Computed values

Q: What does DFT (PBEsol) give for Mg3SeTe2 in Imm2?
A: The a-axis lattice constant is 4.436 Å, the b lattice parameter is 13.32 Å and the lattice parameter c is 6.251 Å.

Q: What does DFT (PBEsol) give for B substituting for Si in GeSiN2O in P21 (16.7% B)?
A: The a-axis lattice constant is 5.325 Å, the b lattice parameter is 4.946 Å, the lattice parameter c is 5.351 Å, the ⟨dNN⟩ (dopant site, 4-fold coordination) is 1.550 Å and the ΔV_atom/V_atom is -2.541 %.

Q: What does DFT (PBEsol) give for the Cu_Ni defect (site 4 of 5) in Fe8CoNi7 in P2/m (14.3% Cu-doped)?
A: The a-axis lattice constant is 4.314 Å, the b lattice parameter is 4.950 Å, the lattice parameter c is 8.215 Å, the ⟨dNN⟩ (dopant site, 12-fold coordination) is 2.488 Å and the ΔV_atom/V_atom is 0.607 %.

Q: What does DFT (PBEsol) give for W substituting for Nb (site 1 of 2) in MgNb2O6 in P-421m (1 in 8)?
A: The a-axis lattice constant is 4.711 Å, the lattice parameter c is 9.299 Å, the ⟨dNN⟩ (dopant site, 6-fold coordination) is 1.947 Å and the ΔV_atom/V_atom is -0.202 %.

Q: What does DFT (PBEsol) give for the Zn_Ga defect in ordered Ga0.125Al0.875 in Cmmm (sublattice concentration 1/4)?
A: The a-axis lattice constant is 8.109 Å, the b lattice parameter is 11.30 Å, the lattice parameter c is 2.832 Å, the ⟨dNN⟩ (dopant site, 12-fold coordination) is 2.830 Å and the ΔV_atom/V_atom is -0.415 %.

Q: What does r2SCAN meta-GGA give for the Nb_V defect (3-fold site) in V5B2Si in Fmmm (sublattice concentration 1/20)?
A: The a-axis lattice constant is 8.184 Å, the b lattice parameter is 8.164 Å, the lattice parameter c is 10.77 Å, the ⟨dNN⟩ (dopant site, 3-fold coordination) is 2.327 Å and the ΔV_atom/V_atom is 1.559 %.

Q: What does DFT (PBE) give for a 2D sheet of GaS (gallium(II) sulfide)?
A: The a-axis lattice constant is 3.642 Å, the nearest-neighbor distance averaged over all atoms is 2.371 Å, the z_max − z_min of the atomic positions is 4.671 Å and the average distance between S and its 3 nearest neighbours is 2.371 Å.

Task: estimate the DFT (PBEsol) result for the Si_Al defect in CuAu-ordered Al0.5Ga0.5N in P-4m2 (sublattice concentration 1/8).
Answer: a-axis lattice constant 3.134 Å, lattice parameter c 4.432 Å, ⟨dNN⟩ (dopant site, 4-fold coordination) 1.783 Å and ΔV_atom/V_atom -0.336 %

Task: estimate the r2SCAN meta-GGA result for the Se_P defect in BaZn2P2 in I4/mmm (sublattice concentration 1/10).
Answer: a-axis lattice constant 4.039 Å, lattice parameter c 13.18 Å, ⟨dNN⟩ (dopant site, 4-fold coordination) 2.650 Å and ΔV_atom/V_atom 1.091 %

Task: estimate the DFT (PBEsol) result for the Cd_Al defect in YAlO3 (yttrium orthoaluminate) in R-3c (25% Cd-doped).
Answer: a-axis lattice constant 5.371 Å, lattice parameter c 13.51 Å, ⟨dNN⟩ (dopant site, 6-fold coordination) 2.199 Å and ΔV_atom/V_atom 11.96 %

Task: estimate the DFT (PBEsol) result for FePI in Pmn21.
Answer: a-axis lattice constant 3.543 Å, b lattice parameter 5.105 Å and lattice parameter c 5.860 Å

Task: estimate the DFT (PBE) result for LaTiTaO6 in P312.
Answer: a-axis lattice constant 5.254 Å, lattice parameter c 5.202 Å, ρ 6.193 g/cm³, nearest-neighbor distance averaged over all atoms 2.036 Å and shortest interatomic distance 1.980 Å